According to r2SCAN+rVV10, Si-doped tetragonal Hf0.75Zr0.25O2 (P42/nmc) with 3.12% of the cation sites substituted (fully relaxed Hf23Zr8SiO64 supercell, one special quasi-random structure) (remark: the tetragonal cell is distorted, and is tetragonal only on average; the atoms moved further after the cell was relaxed, which leaves some stress) has a mean Born charge of silicon of 3.85 e, a mean Born charge of hafnium of 5.25 e, a mean Born charge of zirconium of 5.34 e and a mean Born charge of oxygen of -2.61 e.